Calculated properties

O_i defect in amorphous In-Ga-Zn oxide, cation ratio In:Ga:Zn = 10:1:1, at a site where it rests at charge 0 as a peroxide ion, with O bonded to In at 2.23 Å, In at 2.25 Å, and O bonded to Zn at 1.97 Å, In at 2.26 Å, In at 2.41 Å, Fermi level at the conduction band minimum, against ½O2 | HSE (remark: a learned potential made the glass; not checked against measurements, and a related check on crystals missed; a single hole may be bound too weakly; one site in one model) | formation energy (charge -1): 0.79 eV
F interstitial defect in a low-density amorphous InGaZnO4 network (4.75 g cm⁻³), fluoride site at q = -1, bond lengths F–In 2.14 and 2.22 Å, F–Ga 2.34 Å, EF at the CBM, relative to ½F2 | DD-PBE0 (remark: a learned potential made the glass; not checked against measurements; one site in one model) | formation energy (charge -1): -4.57 eV